Simulation summary

Ga2SiAs2 (R3m) (temperature: 300, grain: 50) was studied in Boltzmann equation in PET-MAD, on a structure that the potential relaxed and DFT didn't, where its average lattice thermal conductivity at 300 K for a grain size of 50 nm (BTE, machine-learning potential) equals 8.64 W/m·K.